Calculated properties

r2SCAN meta-GGA predicts that Hf3FeIr2 (P4/mmm) has a computed band-gap energy of 0.00 eV.
HSE06 hybrid DFT predicts that YLuN2 (P-3m1) (16 GPa) has a computed band-gap energy of 0.76 eV.
QSGW gives Rb2PdH6 (Fm-3m) (+1% biaxial strain in the (001) plane) a computed band-gap energy of 6.56 eV.
TM gives Zr2Fe2In (P4/mbm) a computed band-gap energy of 0.00 eV.
HSE06 hybrid DFT gives MnRh (Pm-3m) a computed band-gap energy of 0.00 eV.
HSE06 hybrid DFT gives Ga2SbP2As (Pmm2) a computed band-gap energy of 0.00 eV.
r2SCANh gives C10H8N2 (P2_1/c) (1.5 GPa) a computed band-gap energy of 3.93 eV.
PBEsol+D3(BJ) gives SrAgSb (P-6m2) a computed band-gap energy of 0.00 eV.